Simulation summary

Task: estimate the r2SCAN+rVV10 result for LaBiHfO5 in P21/c (no spin).
Answer: formation energy per atom -3.05 eV/atom

Task: estimate the DFT (r2SCAN) result for Si1 Ti2 Zr1 in P4$_2$/n, tetragonal.
Answer: max. atomic moment 0.73 Bohr magnetons, net magnetization 0.00 T, absolute DOS spin polarization at E$_F$ 0.00 % and lowest energy among non-FM spin configurations, referenced to FM -30 meV per magnetic atom

Q: What does r2SCAN+U give for CuTiF6 in P-1?
A: The theoretical density is 3.69 g/cm³ and the energy above the convex hull of competing phases is -28 meV/atom.

Task: estimate the DFT (r2SCAN) result for Ga2 N3 Sc1 in P3m1, trigonal (non-spin-polarized).
Answer: formation energy per atom -0.82 eV/atom

Task: estimate the r2SCAN+rVV10 result for Ni2 Sb2 Se5 in P2/m, monoclinic.
Answer: atomic volume 22.0 Å3/atom

Task: estimate the DFT (r2SCAN) result for the (001) surface of Pd2CuHg in P4/mmm.
Answer: specific surface energy 1.19 J/m²

Task: estimate the DFT (r2SCAN) result for W2NiCu in P-3.
Answer: atomic volume 13.4 Å3/atom

Q: What does r2SCAN+U give for Co1 Cu1 F7 Sc1 in P$\bar{1}$, triclinic?
A: The theoretical density is 4.08 g/cm³ and the energy above the convex hull of competing phases is 25 meV/atom.

Task: estimate the r2SCAN+rVV10 result for CrP (chromium phosphide) in Pnma, orthorhombic.
Answer: calculated band gap 0.00 eV

Q: What does DFT (r2SCAN) give for Cr1 Ge4 V3 in R3, rhombohedral?
A: The theoretical density is 7.18 g/cm³, the energy above the convex hull of competing phases is 75 meV/atom, the cohesive energy per atom is 4.31 eV/atom and the electronic density of states at the Fermi level N(E$_F$) is 0.47 per eV per atom.

Q: What does DFT (r2SCAN) give for Co2Ni in Immm?
A: The calculated band gap is 0.00 eV.

Task: estimate the DFT (r2SCAN) result for Ca1 Ni2 in P6/mmm, hexagonal.
Answer: atomic volume 17.7 Å3/atom

Task: estimate the DFT (r2SCAN) result for Cu3 W1 in P$\bar{1}$, triclinic.
Answer: formation energy per atom 0.05 eV/atom

Task: estimate the DFT (PBEsol) result for a Ge1 La2 Ru3(11$\bar{2}$6) slab in R$\bar{3}$m, rhombohedral.
Answer: specific surface energy 1.50 J/m²

Task: estimate the DFT (r2SCAN) result for a (001)-oriented surface of Al$_2$O$_3$ (alumina) in Pbcn, orthorhombic.
Answer: specific surface energy 1.96 J/m²
When Al2O3 (phase not stated) is measured, the mean surface energy is 0.905 J/m² (face).

Q: What does DFT (r2SCAN) give for BaSr5As3 in P-1?
A: The energy above the convex hull of competing phases is 17 meV/atom, the cohesive energy per atom is 3.30 eV/atom and the electronic density of states at the Fermi level N(E$_F$) is 0.12 per eV per atom.

Task: estimate the DFT (r2SCAN) result for Hf1 Mo2 O6 in Pbcn, orthorhombic.
Answer: formation energy per atom -2.63 eV/atom

Q: What does DFT (r2SCAN) give for S8 Zr21 in I4/m, tetragonal?
A: The atomic volume is 19.4 Å3/atom.

Q: What does DFT (r2SCAN) give for Ga2 O3 Zr1 in P2$_1$/m, monoclinic?
A: The theoretical density is 5.33 g/cm³, the energy above the convex hull of competing phases is 175 meV/atom, the cohesive energy per atom is 5.60 eV/atom and the electronic density of states at the Fermi level N(E$_F$) is 0.07 per eV per atom.

Q: What does r2SCAN+rVV10 give for Cd4 Cl3 H3 O4 in C2/m, monoclinic?
A: The atomic volume is 15.9 Å3/atom.

Q: What does AFQMC on cohesion (against r2SCAN+rVV10) give for Cl1 P1 Si3 in P2$_1$/m, monoclinic?
A: The cohesive energy correction ΔE$_{coh}$ from AFQMC is -0.02 eV/atom.

Task: estimate the DFT (r2SCAN) result for Te1 W3 in P4/nmm, tetragonal.
Answer: atomic volume 19.3 Å3/atom

Q: What does DFT (r2SCAN) give for Sr3Cu2O4 in Cmcm?
A: The max. atomic moment is 0.46 Bohr magnetons, the net magnetization is 0.00 T, the absolute DOS spin polarization at E$_F$ is 0.00 % and the lowest energy among non-FM spin configurations, referenced to FM is -65 meV per magnetic atom.

Task: estimate the r2SCAN+rVV10 result for O7 Pd1 Ta2 in Cmmm, orthorhombic.
Answer: max. atomic moment 0.83 Bohr magnetons, net magnetization 0.00 T, absolute DOS spin polarization at E$_F$ 0.00 % and lowest energy among non-FM spin configurations, referenced to FM -6 meV per magnetic atom

Q: What does r2SCAN+rVV10 give for B1 Bi1 Mn1 Y2 in C2, monoclinic?
A: The atomic volume is 21.5 Å3/atom.

Q: What does DFT (r2SCAN) give for Co1 Mn3 Th2 in P6$_3$/mmc, hexagonal?
A: The formation energy per atom is -0.04 eV/atom.

Task: estimate the DFT (r2SCAN) result for B4 Mn1 W2 in Immm, orthorhombic.
Answer: max. atomic moment 3.31 Bohr magnetons, net magnetization 0.00 T, absolute DOS spin polarization at E$_F$ 0.00 % and lowest energy among non-FM spin configurations, referenced to FM -107 meV per magnetic atom

Q: What does r2SCAN+rVV10 give for a Ge4 Sb2 Sn3 Te10 Zn11(101) slab in I$\bar{4}$m2, tetragonal?
A: The specific surface energy is 0.59 J/m².

Q: What does DFT (r2SCAN) give for a B4 Be4 Nb3 Ta1(105) slab in Pmm2, orthorhombic?
A: The specific surface energy is 3.71 J/m².

Q: What does r2SCAN+rVV10 give for La2 O5 Sb1 in Pc, monoclinic?
A: The atomic volume is 14.5 Å3/atom.

Task: estimate the r2SCAN+rVV10 result for La1 Mg3 N3 in Pc, monoclinic.
Answer: formation energy per atom -1.08 eV/atom

Task: estimate the r2SCAN+rVV10 result for α-krypton difluoride in I4/mmm, tetragonal.
Answer: atomic volume 17.6 Å3/atom